DFT results

PBE predicts that AgBrClLi (P4/mmm, tetragonal) ((100) plane strained biaxially by -2.4%) (remark: doubtful) has a lowest optical phonon at the zone centre (negative if imaginary) of -114.6 cm⁻¹.